First-principles data

Calculations on WMoRuNi [Pmm2] (uniaxial strain ε = -0.8% along [010]) with rSCAN yield a density of states within about 0.2 eV of the Fermi level of 0.925 states/eV per atom and a mean Fermi velocity of 3.512 10⁵ m/s.
With HSE06+D3(BJ), we obtain for Zr2S3Se [Fmm2] (at 4 GPa) a density of states within about 0.2 eV of the Fermi level of 0.152 states/eV per atom.
Calculations on VSTe [P2/m] with HSE06 yield a density of states within about 0.2 eV of the Fermi level of 0.088 states/eV per atom, a spin polarisation near the Fermi level of 44.75 % and a largest spin moment on one atom of 1.751 μB.
With r2SCAN, we obtain for NbInF$_3$ [Pm$\bar{3}$m] a density of states within about 0.2 eV of the Fermi level of 1.332 states/eV per atom.
Calculations on La$_2$Rh$_4$CoBi$_3$ [P$\bar{4}$m2] with HISS yield a density of states within about 0.2 eV of the Fermi level of 0.389 states/eV per atom and a largest spin moment on one atom of 2.118 μB.
With r2SCAN, we obtain for La$_2$FeIr$_4$Si$_3$ [P$\bar{4}$m2] (remark: not the ground state) a density of states within about 0.2 eV of the Fermi level of 0.558 states/eV per atom, a spin polarisation near the Fermi level of -23.82 %, a shear modulus (Hill average) of 69.97 GPa, a Young's modulus (Hill average) of 184.8 GPa, an elastic constant C11 of 257.0 GPa and an elastic constant C12 of 135.1 GPa.
Calculations on Ta$_4$VMn$_5$ [P4/mmm] with BEEF-vdW yield a density of states within about 0.2 eV of the Fermi level of 0.290 states/eV per atom.
Calculations on Ga$_2$NAs [R3m] (+1.6% biaxial strain in (0001), no Poisson relaxation) with PBEsol+SOC yield a density of states within about 0.2 eV of the Fermi level of 0.119 states/eV per atom.
With HSE06, we obtain for Cd$_4$ZnGaN$_2$ [P$\bar{6}$m2] a density of states within about 0.2 eV of the Fermi level of 0.242 states/eV per atom.
Calculations on Zr$_3$Pt$_2$Si$_4$ [C2/m] with TASK yield a density of states within about 0.2 eV of the Fermi level of 0.251 states/eV per atom.
Calculations on Hf$_4$C$_2$AsSe [P$\bar{6}$m2] (-2.25% biaxial strain in (0001), no Poisson relaxation) with TPSS yield a density of states within about 0.2 eV of the Fermi level of 0.292 states/eV per atom.
Calculations on AlYCu$_2$ [Fm$\bar{3}$m] (in the unit cell of AlYAg$_2$) with HSE06 yield a density of states within about 0.2 eV of the Fermi level of 0.320 states/eV per atom and a mean Fermi velocity of 7.690 10⁵ m/s.
With r2SCAN, we obtain for Ti$_3$NbCu$_2$ [P4/mmm] (+2.4% biaxial strain in (100), no Poisson relaxation) a density of states within about 0.2 eV of the Fermi level of 1.496 states/eV per atom.
Calculations on Co$_7$Sn [Fm$\bar{3}$m] with optB88-vdW+SOC yield a density of states within about 0.2 eV of the Fermi level of 1.378 states/eV per atom, a largest spin moment on one atom of 1.679 μB and a largest orbital moment on one atom, in size of 0.084 μB.
Calculations on Sc$_2$TiNbGe$_2$ [P$\bar{4}$m2] ((001) in-plane biaxial strain of +3%) with PBEsol yield a density of states within about 0.2 eV of the Fermi level of 0.753 states/eV per atom, an energy relative to the unstrained cell of 19.21 meV/atom and a mean in-plane stress, positive in tension of 5.835 GPa.
Calculations on Co$_5$Ni$_4$ [I4/mmm] with r2SCAN yield a density of states within about 0.2 eV of the Fermi level of 0.916 states/eV per atom, a spin polarisation near the Fermi level of -70.67 % and a largest spin moment on one atom of 1.886 μB.
With PBEsol, we obtain for CoNi$_5$ [C2/m] a density of states within about 0.2 eV of the Fermi level of 1.311 states/eV per atom, a spin polarisation near the Fermi level of -75.72 % and a largest spin moment on one atom of 1.709 μB.
Calculations on SnGe$_3$Pb$_6$ [R3m] with AM05 yield a density of states within about 0.2 eV of the Fermi level of 0.246 states/eV per atom.
Calculations on Sc$_5$NiAg$_4$ [P4/mmm] with optB86b-vdW yield a density of states within about 0.2 eV of the Fermi level of 0.870 states/eV per atom.
Calculations on Mn$_2$B$_3$ [Cmcm] (ferromagnetic configuration) with r2SCAN yield a density of states within about 0.2 eV of the Fermi level of 0.352 states/eV per atom, a spin polarisation near the Fermi level of -7.74 % and a largest spin moment on one atom of 2.275 μB.
With PBEsol, we obtain for TiCo$_2$P$_2$ [I4/mmm] (in the unit cell of ZrCo$_2$P$_2$) a density of states within about 0.2 eV of the Fermi level of 0.651 states/eV per atom, a spin polarisation near the Fermi level of 15.06 %, a largest spin moment on one atom of 0.464 μB, a magnetocrystalline anisotropy (positive for an easy axis) of 0.013 meV/atom, a magnetocrystalline anisotropy per volume (positive for an easy axis) of 0.173 MJ/m³ and an orbital moment of the most magnetic element of 0.016 μB.
With rev-vdW-DF2, we obtain for Br [I4/mmm] a density of states within about 0.2 eV of the Fermi level of 0.451 states/eV per atom, a mean Fermi velocity of 12.19 10⁵ m/s and an energy relative to the Cmce structure of 144.0 meV/atom.
With HSE06, we obtain for Sn$_2$HgSeTe$_2$ [Imm2] a density of states within about 0.2 eV of the Fermi level of 0.287 states/eV per atom.
With mBEEF, we obtain for SbAsSe [P4/nmm] a density of states within about 0.2 eV of the Fermi level of 0.341 states/eV per atom.